First-principles data

one Al atom on free-standing monolayer 1H-MoS2 with one S vacancy in the upper face | RPBE on r2SCAN+rVV10 geometries (remark: not checked against measurements; assumes that the spin changes freely) | barrier to pass through the sheet from where it lands (from above) 4.21 eV | barrier to pass through the sheet from where it lands (from below) 3.89 eV
bare (0001)-oriented β-Si$_{3}$N$_{4}$ surface, band of the rock of CH3 bonded to C (mixed with the rock of CH2 bonded to C and N; the 4th highest in wavenumber of 4 such; one mode per cell) at the reacting site after the step Hf(NEtMe)4 → Hf(NEtMe)3* + NEtMe*, 1.5 nm² per periodic cell | GGA-PBEsol (remark: such values missed their lab check in r2SCAN+rVV10; the product may have lower forms) | harmonic wavenumber 761 cm-1
free pair of neutral sulfur and zinc atoms, lowest-energy spin-unrestricted solution found | scalar-relativistic Hartree-Fock (remark: unlike r2SCAN's) | net number of unpaired spins (2 Å apart) 2
IGZO (P2/m), substitutional Ag impurity at the Ga site, cation-ordered structure, lowest-energy configuration for each charge state | HSEsol (remark: the supercell may bias an open shell's anisotropy; not checked against measurements) | slope of the formation energy with tensile biaxial strain in the (001) plane (charge +1, Fermi level at the valence band top) -67 meV/% | slope of the formation energy with tensile strain under uniaxial stress along [100] (charge +1, Fermi level at the valence band top) 15 meV/%